DFT results

When Zn4Pd13La6 in Im-3m is calculated with DFT (r2SCAN), the mean on site force constant (La) is 86 N/m, the mean on site force constant (Pd) is 84 N/m and the mean on site force constant (Zn) is 78 N/m.
We ran r2SCAN+SOC on positive charge carriers (holes) in NaZn2HP2O8 in P-1 (remark: The holes are so heavy that they may hop rather than move in bands, which the calculation assumes) and found that its highest power factor over relaxation time (300 K) is 6.0 ×10¹⁰ W/(m K² s), its highest power factor over relaxation time (600 K) is 6.6 ×10¹⁰ W/(m K² s) and its highest power factor over relaxation time (900 K) is 6.9 ×10¹⁰ W/(m K² s).
When Sr3BaS4 in Cmmm (at 300 K) is calculated with r2SCAN+rVV10, the median free path (heat carriers) is 68 nm, the median speed (heat carriers) is 2.4 km/s and the median lifetime (heat carriers) is 24 ps.
We ran DFT (r2SCAN) on AlScAg2O4 in P-3m1 (remark: without LO-TO splitting) and found that its highest zone-center phonon is 730 cm⁻¹.
We ran r2SCAN+U and HSE06 on InCrBF6 in P1 (remark: signs depend on the cell's orientation) and found that its piezoelectric strain coefficient (d31) is 3.6 pC/N, its piezoelectric strain coefficient (d32) is -1.6 pC/N, its piezoelectric strain coefficient (d33) is -16.4 pC/N, its piezoelectric strain coefficient (d34) is -11.3 pC/N, its piezoelectric strain coefficient (d35) is 13.2 pC/N and its piezoelectric strain coefficient (d36) is 2.2 pC/N.
We ran DFT (r2SCAN) on UNa2Te2O10 in C2/m (at 300 K) and found that its median speed (heat carriers along the best direction) is 2.4 km/s and its median lifetime (heat carriers along the best direction) is 3.8 ps.
When positive charge carriers (holes) in C12H6N4O2Zn in Pc is calculated with r2SCAN+SOC, the Seebeck coefficient at 900 K (doping 1e+18 per cm³) is 696 μV/K, the Seebeck coefficient at 900 K (doping 1e+19 per cm³) is 498 μV/K, the Seebeck coefficient at 900 K (doping 1e+20 per cm³) is 300 μV/K and the Seebeck coefficient at 900 K (doping 1e+21 per cm³) is 108 μV/K.
When electrons in KAlF4 in P4/mmm is calculated with r2SCAN+SOC, the Seebeck coefficient at 900 K (doping 1e+18 per cm³) is -560 μV/K, the Seebeck coefficient at 900 K (doping 1e+19 per cm³) is -363 μV/K and the Seebeck coefficient at 900 K (doping 1e+20 per cm³) is -177 μV/K.
We ran r2SCAN+SOC on conduction electrons in Ta2BaO6 in P-31m (remark: The electrons are so heavy that they may hop rather than move in bands, which the calculation assumes) and found that its Seebeck coefficient at 600 K (doping 1e+18 per cm³) is -883 μV/K, its Seebeck coefficient at 600 K (doping 1e+19 per cm³) is -684 μV/K, its Seebeck coefficient at 600 K (doping 1e+20 per cm³) is -486 μV/K and its Seebeck coefficient at 600 K (doping 1e+21 per cm³) is -287 μV/K.
When CuAu-ordered InCuS2 is calculated with DFT (r2SCAN), the mean linear thermal expansion (1000 K) is 10.1 ppm/K and the mean linear thermal expansion (1300 K) is 10.1 ppm/K.
We ran DFT (r2SCAN) on RhLiS4 in P21/c and found that its vibrational free energy (50 K) is 52 meV/atom, its vibrational free energy (100 K) is 50 meV/atom, its vibrational free energy (200 K) is 41 meV/atom, its vibrational free energy (298 K) is 22 meV/atom, its vibrational free energy (600 K) is -73 meV/atom and its vibrational free energy (1000 K) is -258 meV/atom.
We ran DFT (r2SCAN) on Y2AsS in R-3m and found that its plasma energy (a) is 4.9 eV and its plasma energy (c) is 5.2 eV.